| crystal | space group | method | result |
|---|---|---|---|
| In₂Sn₅Bi₂ | C2/m, No. 12 | r²SCAN+rVV10 | tin 5p occupation number per atom 2.3; DOS-weighted average of E − EF over occupied Sn 5p states -3.22 eV; bismuth 6s occupation number per atom 1.9; DOS-weighted average of E − EF over occupied Bi 6s states -10.82 eV; bismuth 6p occupation number per atom 3.0; DOS-weighted average of E − EF over occupied Bi 6p states -2.87 eV |
| Ti₆MnIn₂ | P6̄2m, No. 189 | r²SCAN | titanium 3d occupation number per atom 2.9; DOS-weighted average of E − EF over occupied Ti 3d states -1.25 eV; manganese 3d occupation number per atom 5.8; DOS-weighted average of E − EF over occupied Mn 3d states -2.48 eV; indium 5s occupation number per atom 1.2; DOS-weighted average of E − EF over occupied In 5s states -5.87 eV |
| NiRhIr | Imm2, No. 44 | r²SCAN | nickel 3d occupation number per atom 8.8; DOS-weighted average of E − EF over occupied Ni 3d states -1.96 eV; rhodium 4d occupation number per atom 8.2; DOS-weighted average of E − EF over occupied Rh 4d states -3.52 eV; iridium 5d occupation number per atom 7.9; DOS-weighted average of E − EF over occupied Ir 5d states -3.86 eV |
| TlGaF4 | C2/c | r²SCAN | gallium 4p occupation number per atom 0.6; centroid of the occupied Ga 4p PDOS (E_VBM = 0) -4.29 eV; fluorine 2p occupation number per atom 5.6; centroid of the occupied F 2p PDOS (E_VBM = 0) -2.79 eV |
| Sc8RuGa2 | C2/m | r²SCAN | scandium 3d occupation number per atom 1.8; DOS-weighted average of E − EF over occupied Sc 3d states -1.46 eV; ruthenium 4d occupation number per atom 7.5; DOS-weighted average of E − EF over occupied Ru 4d states -2.47 eV; gallium 4s occupation number per atom 1.3; DOS-weighted average of E − EF over occupied Ga 4s states -6.64 eV |
| Na₂ReN₃ | Cmc2₁, No. 36 | r²SCAN | rhenium 5d occupation number per atom 4.3; centroid of the occupied Re 5d PDOS (E_VBM = 0) -4.24 eV; nitrogen 2p occupation number per atom 4.1; centroid of the occupied N 2p PDOS (E_VBM = 0) -2.29 eV |
| ScMnZn17 | R3m | r²SCAN | scandium 3d occupation number per atom 2.4; DOS-weighted average of E − EF over occupied Sc 3d states -1.55 eV; manganese 3d occupation number per atom 5.6; DOS-weighted average of E − EF over occupied Mn 3d states -3.59 eV; zinc 3d occupation number per atom 10; DOS-weighted average of E − EF over occupied Zn 3d states -7.93 eV |
| Ba₄Pt₂In₃ | C2/m, No. 12 | r²SCAN | barium 5p occupation number per atom 6.0; DOS-weighted average of E − EF over occupied Ba 5p states -14.20 eV; platinum 5d occupation number per atom 9.2; DOS-weighted average of E − EF over occupied Pt 5d states -2.96 eV; indium 5s occupation number per atom 1.5; DOS-weighted average of E − EF over occupied In 5s states -5.29 eV |